Tl₂SnCl₆ [Fm3̄m], temperature: 600, doping: 21 by a constant relaxation time in r2SCAN with spin-orbit coupling → Seebeck coefficient with 10²¹ holes per cm³ at 600 K from the bands alone 214 μV/K
sulvanite Cu₃NbTe₄, temperature: 600, bands: hse06, doping: 21 by Boltzmann transport at a constant relaxation time (r2SCAN's bands fitted to HSE06's, with spin-orbit coupling) → Seebeck coefficient with 10²¹ holes per cm³ at 600 K from the bands alone 65 μV/K, conductivity mass with 10²¹ holes per cm³ at 600 K 0.79 mₑ, complexity factor with 10²¹ holes per cm³ at 600 K 1.7, peak power factor with holes at 600 K for 10 fs 16.8 μW/(cm K²), peak power factor with holes at 600 K for 10 fs along the best axis 16.8 μW/(cm K²), ratio of the best axis's peak power factor with holes at 600 K to the worst axis's at that doping 1.0
double perovskite Ba2MgWO6 [Fm-3m], temperature: 600, bands: hse06, doping: 21 by Boltzmann transport at a constant relaxation time (r2SCAN's bands fitted to HSE06's, with spin-orbit coupling) → Seebeck coefficient with 10²¹ holes per cm³ at 600 K from the bands alone 232 μV/K, conductivity mass with 10²¹ holes per cm³ at 600 K 2.35 mₑ, complexity factor with 10²¹ holes per cm³ at 600 K 4.4, peak power factor with holes at 600 K for 10 fs 64.6 μW/(cm K²), peak power factor with holes at 600 K for 10 fs along the best axis 64.6 μW/(cm K²), ratio of the best axis's peak power factor with holes at 600 K to the worst axis's at that doping 1.0